Simulation summary

| Formula | Symmetry | Case | experiment | Method | Remark | E$_{vac}$ − E$_F$ [eV] |
|---|---|---|---|---|---|---|
| NiCu$_4$ | - | (001) thin film, approximately 11 Å thick, {311} in cubic notation, with iron replacing the outermost copper | - | WC | - | 4.09 |
| Cr3S4-type FeTi$_2$S$_4$ | - | (001) surface, 10.5 Å thick film | - | PBEsol | - | 4.69 |
| Ti3MoN2 | Imm2 | (010) surface, 6.2 Å film | - | optB88-vdW | - | 3.59 |
| WN2 | P-6m2 | (11-20) surface, 7.2 Å film | - | LDA | - | 4.28 |
| In$_2$Ga | I4/mmm, no. 139 | (001) surface, 12.6 Å thick film | - | PBEsol | - | 4.20 |
| TiWTe$_8$ | P422, no. 89 | (110) surface, 9.1 Å thick film | - | SCAN | - | 4.02 |
| TiMoN | I-4m2 | (100) surface, 6.3 Å film | - | PBEsol | - | 3.94 |
| YSc$_2$In$_2$N$_5$ | C2/m, no. 12 | (100) surface, 4.7 Å thick film | - | PBE | - | 5.00 |
| PdNi3 | Pmmm | (110) surface, 8.3 Å film | - | r2SCAN | - | 4.85 |
| Pd2GeSi | Pmn21 | (100) surface, 3.5 Å film | - | PBE | - | 4.55 |
| Cu3Au-type PtNi$_3$ | - | (111) surface, 6.2 Å thick film | - | LDA | - | 5.48 |
| Bi$_2$Te$_3$ | - | substitutional Zn on the Bi site in a sheet, doped with 12.5% zinc | - | PBEsol | doubtful | 5.42 |
| Fe$_2$CoAl | P4/mmm, no. 123 | (110) surface, 3.9 Å thick film | - | BLYP | - | 3.95 |
| C49 TiSi2 | Cmcm | (001) surface, 3.6 Å film | TiSi2 (Fddd): work function = 3.95 eV | PBEsol | - | 4.36 |
| Ta2VC3 | Immm | (001) surface, 9.1 Å film | - | LDA | - | 4.24 |
| HfZrCN | R3m | (11-20) surface, 6.5 Å film | - | PBEsol | - | 3.42 |
| ZrTiTe3Se | - | sheet | - | PBE | - | 4.91 |
| body-centered cubic Mo | - | (001) surface, 9.5 Å thick film | work function = 4.5 eV (single crystal, (001) face, thermionic emission) | PBEsol | - | 3.94 |
| NbMoN$_2$ | P-6m2, no. 187 | (11-20) surface, 8.7 Å thick film | - | PBE | - | 4.16 |
| TiMoN$_2$ | P-3m1, no. 164 | (10-10) surface, 7.4 Å thick film | - | PBE | - | 4.23 |
| TaPtSi$_2$ | Pmn2$_1$, no. 31 | (100) surface, 3.5 Å thick film | - | revPBE | - | 4.34 |
| TiPtSi$_2$ | Pmc2$_1$, no. 26 | (010) surface, 14.0 Å thick film | - | r2SCAN | - | 4.85 |
| Ge5Si2C | P3m1 | (11-20) surface, 5.6 Å film | - | r2SCAN | - | 4.87 |
| VIr$_3$ | Pm-3m, no. 221 | (111) surface, 8.8 Å thick film | - | r2SCAN | - | 5.41 |
| CaBi$_2$ | Cmcm, no. 63 | (001) surface, 11.3 Å thick film | - | AM05 | - | 3.48 |
| ZrGeTe | P4/nmm, no. 129 | (100) surface, 15.5 Å thick film | - | PBEsol | - | 4.19 |
| SrPb | Cmcm, no. 63 | (010) surface, 18.3 Å thick film | - | PBE | - | 2.29 |
| NiSi | Pmmn | (001) surface, 9.4 Å film | NiSi (Pnma): work function = 4.82 eV | r2SCAN | - | 4.62 |
| TiPdSi2 | P21/m | (010) surface, 3.5 Å film | - | vdW-DF-cx | - | 4.40 |
| L12 Ag$_3$Au | Pm-3m, no. 221 | (111) surface, 7.2 Å thick film | - | PBE | - | 4.69 |
| Zr$_3$WRu$_2$Si$_3$ | Amm2, no. 38 | (010) surface, 17.8 Å thick film | - | PBE | - | 3.92 |
| W$_2$MoSi$_4$Ge$_2$ | C2, no. 5 | (001) surface, 20.1 Å thick film | - | PBEsol | - | 4.47 |